Calculated properties

Ba$_2$IrH$_5$ (No. 107) by r²SCAN → calculated electronic band gap 0.46 eV
LiBe$_2$GaTe$_4$ (No. 121) by HSE06 → calculated electronic band gap 2.09 eV